Task: estimate the r2SCAN meta-GGA result for rhombohedral CsAl(CO3)2 (R-3c, No. 167).
Answer: calculated band gap 5.25 eV

Task: estimate the r2SCAN+rVV10 result for rhombohedral NaAcTc2O6 (R32, No. 155).
Answer: calculated band gap 1.42 eV

Q: What does r2SCAN+rVV10 give for Na8O(O2)(OH)4 (C2/m)?
A: The calculated band gap is 3.07 eV.

Task: estimate the r2SCAN+rVV10 result for tetragonal Na4UO5 (I4/m, No. 87).
Answer: calculated band gap 2.39 eV

Q: What does DFT (PBE) give for tetragonal Mn2SnO6 (P42/mnm, No. 136)?
A: The calculated band gap is 0.61 eV.

Q: What does HSE06 hybrid DFT give for tetragonal CuGaGeS4 (I-4, No. 82)?
A: The calculated band gap is 2.76 eV.

Q: What does HSE06 hybrid DFT give for monoclinic BaSrBeP2 (C2/m, No. 12)?
A: The calculated band gap is 1.38 eV.

Q: What does HSEsol give for orthorhombic RbCu2I3 (Cmcm, No. 63)?
A: The calculated band gap is 3.46 eV.